Compound, Space group, Case, Method, Remark, Result
Ta2Ge, I4/mcm, "(1 0 1)-oriented surface, d_slab = 10.0 Å", r2SCAN meta-GGA, -, density of states within about 0.2 eV of the Fermi level 0.673 states/eV per atom
Ni2PTe2, P6_3/mmc, "two-dimensional structure, 3 monolayers", r²SCAN+rVV10, -, density of states within about 0.2 eV of the Fermi level 0.501 states/eV per atom
Hf2AsP, P6_3/mmc, "(11-20)-oriented surface, d_slab = 9.2 Å", r2SCAN meta-GGA, -, density of states within about 0.2 eV of the Fermi level 0.420 states/eV per atom
Ta5Mo4Ni, P4/mmm, "(1 1 0)-oriented surface, d_slab = 4.5 Å", r2SCAN meta-GGA, -, density of states within about 0.2 eV of the Fermi level 1.035 states/eV per atom
Mg5La2Y, I4/mmm, -, r²SCAN+SOC, -, density of states within about 0.2 eV of the Fermi level 0.823 states/eV per atom
TiCu4, I4/m, -, DFT-LDA, -, density of states within about 0.2 eV of the Fermi level 0.525 states/eV per atom
ScPdAuAg, I-4m2, "(1 0 0)-oriented surface, d_slab = 4.0 Å", r²SCAN+D3(BJ), doubtful, density of states within about 0.2 eV of the Fermi level 0.439 states/eV per atom
ScPd2Cu, I4/mmm, "(100) surface, 8.0 Å film", r²SCAN+SOC, doubtful, density of states within about 0.2 eV of the Fermi level 0.477 states/eV per atom
W2GeSi3, P2_1/m, "(0 0 1)-oriented surface, d_slab = 7.9 Å", r²SCAN+SOC, -, density of states within about 0.2 eV of the Fermi level 0.437 states/eV per atom
Pd5AuAl6, P2/m, "(0 0 1)-oriented surface, d_slab = 13.0 Å", HSEsol, -, density of states within about 0.2 eV of the Fermi level 0.261 states/eV per atom
V5Cr3, -, "(110) film, about 8 Å thick", DFT-LDA, -, density of states within about 0.2 eV of the Fermi level 1.101 states/eV per atom
LaAlGe2, -, "thin (001)-oriented layer, about 7 Å thick, orientation given in the ordered crystal's axes, with copper in place of the outermost aluminum", DFT (PBEsol), -, density of states within about 0.2 eV of the Fermi level 0.463 states/eV per atom
RhPt, I4_1/amd, "(1 1 0)-oriented surface, d_slab = 9.5 Å", r²SCAN+SOC, -, density of states within about 0.2 eV of the Fermi level 1.589 states/eV per atom
Ca2MgRh3, P63/mmc, "(10-10) surface, 4.7 Å film", BLYP, -, density of states within about 0.2 eV of the Fermi level 1.127 states/eV per atom
Nb3Mo2Ru, -, "thin (010)-oriented layer, parent-cubic {110} orientation, with a thickness of about 14 Å", HSE06 hybrid DFT, doubtful, density of states within about 0.2 eV of the Fermi level 0.486 states/eV per atom
TaMn5Al4, P4/mmm, -, DFT (PBEsol), -, density of states within about 0.2 eV of the Fermi level 0.849 states/eV per atom; spin polarisation near the Fermi level -77.52 %; shear modulus (Hill average) 74.81 GPa; Young's modulus (Hill average) 196.6 GPa; elastic constant C11 236.4 GPa; elastic constant C12 170.0 GPa